Computed values

Formula  Space group  Case  Method  Remark  ³³S Fermi contact hyperfine coupling [MHz]  ³³S axial hyperfine coupling constant b (where A∥ = a + 2b) [MHz]
quartz (silicon dioxide)  P3$_2$21, no. 154  (V$_{\mathrm{O}}$–S$_{\mathrm{O}}$) defect complex, charge -1, spin 1/2, about C1 symmetry, nucleus: S with 2 Si at 2.07 to 2.15 Å, part of the defect, 2.15 Å from the atom with the most spin  PBEsol on HSE06 geometries  a lower, rearranged state exists; the isotropic part lacks core polarization  -3.00  1.10
4H-silicon carbide  -  (F$_{\mathrm{i}}$–S$_{\mathrm{C}}$) defect complex, 4H polytype, charge 0, spin 1/2, on the hexagonal site of C, about Cs symmetry, nucleus: S with 4 Si at 2.16 to 2.25 Å and 1 F at 2.26 Å, part of the defect, 2.16 Å from the atom with the most spin  r2SCAN on HSE06 geometries  probably depends on the cell's size; the isotropic part lacks core polarization  49.5  2.02